Rh_6 on β-Si3N4(10-10) (4.5 NH2 nm⁻² and 4.5 NH nm⁻²), most stable isomer not lying flat on the surface / r2SCAN+rVV10 (remark: an atom lies within the surface) / shortest Rh-Rh distance within the cluster: 2.38 Å / shortest distance to a surface N atom: 2.11 Å / net Bader charge on the cluster: -0.34 e / net Hirshfeld spin moment on the cluster: 0.0 μB / adhesion energy against the free cluster frozen in this shape (positive if bound): 5.30 eV
butanal adsorbed on amorphous SiO2 with 4.1 F per nm², non-dissociative adsorption, θ = 0.69 nm⁻² / HSE06-D3//r2SCAN+rVV10 (remark: not checked against measurements; one small patch, and a learned potential made the glass; the surface is metastable, as it has a lower form; at best metastable, as a reacted form is lower in r2SCAN+rVV10) / adsorption energy (negative if bound): -0.67 eV
amorphous InGaZnO4 of low density (5.24 g/cm³), O atom (bonded to 3 In and 1 Zn; 2.67 Å from the defect) at interstitial H (charge -1; as a hydroxyl; nearest metals Ga at 2.4 Å, Zn at 2.8 Å, In at 2.9 Å, Ga at 3.0 Å and Ga at 3.2 Å) / r²SCAN (remark: such values missed their lab check; a learned potential made the glass; it may ionize in a larger cell; metals trap two of the electrons, and in HSE06 such forms are almost never as stable as charge +1; includes a lasting rearrangement of the glass) / quadrupole coupling C_Q of ¹⁷O: 2.95 MHz / field-gradient asymmetry η: 0.88
bare Ru(0001) surface, reaction Hf(NMe2)4 → C8H23HfN4* + H* (by C-H scission; Hf(NMe2)4 = tetrakis(dimethylamido)hafnium) at a full inhibitor layer of 3-hexyne (bound by hexyne → C6H9* + ½ H2; 3.2 per nm²), less one molecule per cell,, in-plane cell area 1.57 nm² / optB88-vdW//r2SCAN+rVV10 (remark: not checked against measurements) / transition-state energy (relative to the separated reactants): 0.26 eV / activation barrier (from the adsorbed state): 1.11 eV / shift of the transition-state energy by the inhibitor (inhibited less uninhibited surface, each at its best site): 2.99 eV / reaction energy (from the separated reactants to the adsorbed products): -0.16 eV
monoclinic HfO2 [P21/c], Sc on Hf's site, charge 0, spin 1/2, about C1 symmetry, nucleus: Hf with 7 O at 2.04 to 2.23 Å, 2.23 Å from the atom with the most spin / DD-PBE0 on HSE06 geometries (remark: a lower, rearranged state exists) / net spin on the atom (in its Voronoi cell): -0.011 electrons
reaction Mo(CH2CHCH2)Cp(CO)2* → Mo(cyclo[CCHCHCHCH])(CH2CHCH2)(CO)2* + H* on Mo(111) / RPBE//rev-vdW-DF2 / activation barrier from the adsorbed reactant: 0.49 eV / energy of the transition state relative to the gas-phase reactant: -0.56 eV
hydrogen interstitial (H_i) in a-In-Ga-Zn-O with In:Ga:Zn = 1:3:2, structure 4, 168 atoms per cell / HSE06 + transition-state theory with r2SCAN prefactors (remark: a learned potential made the glass; the activation energy is too high, to judge by measurements) / activation energy of the defect's diffusivity (charge +1, 100 to 400 °C): 1.25 eV / log10 of the diffusivity's Arrhenius prefactor in cm²/s (charge +1, 100 to 400 °C): -1.4
bare Cu(111), Hf atom (bonded to 4 F, and to 2 Cu of the surface) of intact adsorbed HfF4, coverage 1.14 per nm² / r2SCAN ΔSCF on r2SCAN+rVV10 geometries (remark: its lab check passed, but had no case like this; its calibration, in a metal, may not carry over; less sure for a transition metal in a compound) / core-level Hf 4f7/2 binding energy (from the Fermi level, calibrated to one measured line): 16.53 eV